First-principles data

## La2RhAl4Ge2 (I4/mmm), (100) face, 6.4 Å film
PBEsol results
DOS within ~0.2 eV of EF: 0.560 states/eV per atom

## L12 Pd3Sn (Pm-3m), Zn substituting for Sn, 1 in 8
optB86b-vdW results
remark: doubtful: it includes the strain energy of another functional's geometry
substitutional energy: 0.93 eV

## Ta2VO6 (P42/mnm), point defect P_O (site 2 of 2), 1 in 24
HSE06 results
remark: not the ground state
calculated electronic gap between occupied and empty levels: 1.434 eV
total spin magnetic moment of the cell: 11 μB
maximum atom-resolved spin moment: 2.358 μB

## Pb3Ti2SnO9 (Pmm2), neutral O vacancy (site 3 of 6), 30-atom cell, from the pure elements
HSE06 results
remark: doubtful: it includes the strain energy of another functional's geometry
defect formation enthalpy ΔHf: 5.22 eV

## In2GaV3C3Ge3, 2D sheet
WC results
DOS within ~0.4 eV of EF: 0.498 states/eV per atom

## CuAs3O8 (C2/m)
r2SCAN results
calculated electronic gap between occupied and empty levels: 0.136 eV

## gallium selenide (GaSe), 2D sheet
r2SCAN results
ionisation energy: 6.04 eV

## EuCoGe3 (I4mm), point defect Sb_Ge (6-fold site), 1 in 15
PBEsol results
DOS within ~0.4 eV of EF: 1.378 states/eV per atom
spin polarization near EF: 73.72 %
total spin magnetic moment of the cell: 33.47 μB
maximum atom-resolved spin moment: 6.673 μB